According to revPBE, a fct CoPt(110) slab (t_film = 3.8 Å) has a net moment of 1.3 μB/atom.
At the PW91+SOC level, B substituting for C in Nb2CAs MAX phase (P63/mmc) (25% B) shows a density of states within about 0.4 eV of the Fermi level of 0.323 states/eV per atom.